DFT results

According to DFT (PBEsol), SrCu2Si2 (I4/mmm) has a 300 K nanowire resistivity for a square cross section 8 nm on a side of 17.4 μΩ-cm.

According to DFT (PBEsol), PdCuSn2 (P-3m1) has a 300 K nanowire resistivity for a square cross section 8 nm on a side of 18.7 μΩ-cm.